At the transition-state theory on HSE06-D3(BJ)//r2SCAN+rVV10 level, the reaction SiH4(g) → SiH3* + H* (dissociative adsorption; SiH3 goes to the Ge atom and H to the B atom) at the two atoms of one dimer (bare Ge and bare B) on clean (001) surface of germanium with 2×1 periodicity (2.56 nm² cell) (remark: r2SCAN+rVV10 missed its lab check on barriers; a higher saddle may lie on the way; the saddle covers only a later part of the step) shows a log k (base 10, s⁻¹) relative to the beginning of the reaction pathway, T = 300 °C of 12.0, a log k (base 10, s⁻¹) relative to the beginning of the reaction pathway, T = 400 °C of 12.1 and a log k (base 10, s⁻¹) relative to the beginning of the reaction pathway, T = 500 °C of 12.1.
According to r2SCAN with HSE06 band edges, Mo_i in Al7BN8 (space group Cm, No. 8) (an ordered alloy) (remark: a lower state may be missing; less sure for a partly filled d or f shell; the carriers may be the host's own; a charge may not be stable; the host's gap may be too narrow) has an ε(2−/−) − Ev of 4.70 eV and an Ec − ε(2−/−) of 0.39 eV.
At the RPBE//rev-vdW-DF2 level, IrCl(CO)3 adsorbed on Si-terminated IrSi(011) (axes b < a < c) precovered with 3.8 N(CH3)2 per nm² (1.57 nm² cell) (remark: the same calculation in rev-vdW-DF2 missed its lab check on clean surfaces; it may split as it lands; an adsorbed state may be short-lived; it binds differently on the clean surface) shows a ΔE_ads relative to the clean surface (positive = weaker adsorption) of 2.02 eV.
According to r2SCAN, an O atom (bonded to 3 Ga at 1.80 to 1.89 Å) in Ga2O3 (amorphous) (defect-free, quenched sample 7) (remark: such values missed their lab check; a learned potential made the glass) has an electric quadrupole coupling constant C_Q of the O-17 nucleus of 6.73 MHz and a quadrupolar asymmetry parameter ηQ of 0.16.
According to r2SCAN + Kubo-Greenwood on PBEsol geometries, randomly placed Ar atoms on W sites in W (space group Im-3m) (6.0 per 100 lattice sites, atoms at rest, averaged over directions) (remark: spin-orbit coupling, which is left out, would probably raise it) has an electrical resistivity in the T → 0 limit of 78.4 uOhm cm and a concentration-normalised residual resistivity of the defects of 13 μΩ cm per % of sites.
At the r2SCAN level, an O atom (bonded to 4 In at 2.13 to 2.20 Å) in In2O3 (amorphous) (defect-free, quenched sample 7) (remark: such values missed their lab check; a learned potential made the glass) shows an electric quadrupole coupling constant C_Q of the O-17 nucleus of -1.14 MHz and a quadrupolar asymmetry parameter ηQ of 0.35.
According to rev-vdW-DF2, a single Na_ad on Si(111) with all top-layer Si atoms singly F-terminated (remark: the same calculation in r2SCAN+rVV10 missed its lab check on metal adatoms; an idealized termination) has an adatom adsorption energy, E_ads = E(slab+atom) − E(slab) − E(atom) of -2.274 eV.
At the RPBE level, F on S's site next to O on S's site in 2H-MoS2 (space group P63/mmc) (2H polytype, at the measured lattice, charge +1, C3v symmetry) shows a mean O–Mo distance (defect O to 3 Mo neighbours) of 2.051 Å and a mean F–Mo distance (defect F to 3 Mo neighbours) of 2.239 Å.
At the rev-vdW-DF2 level, dmap adsorbed on Al-terminated Ni2Al3(10-11) (dmap: 1-dimethylamino-2-propoxide) shows a sum of net atomic Bader charges over the adsorbate of -1.06 e, a ΔΦ_ads at an area of 1.21 nm² per adsorbate of -1.04 eV and a highest harmonic wavenumber of the adsorbate of 3031 cm-1.
At the DD-PBE0 on r2SCAN geometries level, a single Co impurity atom in glassy SiOₓ with x = 1.75 (mean over cells' lowest sites) (remark: not checked against measurements; the glass is a bond-switching model) shows an ε(+/2+) − Ev of 2.85 eV and an ε(0/+) − Ev of 5.36 eV.
At the DD-PBE0 on HSE06 geometries level, Tc_Zr in monoclinic zirconia (space group P2_1/c, No. 14) (charge -3, spin 1, about C1 symmetry, nucleus: Zr with 7 O at 2.13 to 2.30 Å and 1 Tc at 2.71 Å, 2.71 Å from the atom with the most spin) (remark: hardly checked against measurements for such a metal; this charge is never the stable one; the ground state is unsure; the isotropic part lacks core polarization) shows a ⁹¹Zr dipolar hyperfine term T (A∥ = a_iso + 2T) of 1.61 MHz.
At the PBEsol on HSE06 geometries level, Fe on Si's site in zinc-blende SiGe (space group F-43m) (an ordered alloy, charge -2, spin 2, about Td symmetry, nucleus: Ge with 4 Si at 2.40 Å, 9.09 Å from the atom with the most spin, mean of 12 alike) (remark: a mean over unlike nuclei or directions; the isotropic part lacks core polarization) shows an a_iso(⁷³Ge) of 0.06 MHz and a ⁷³Ge anisotropic hf coupling A_aniso (A∥ = A_iso + 2A_aniso) of -0.02 MHz.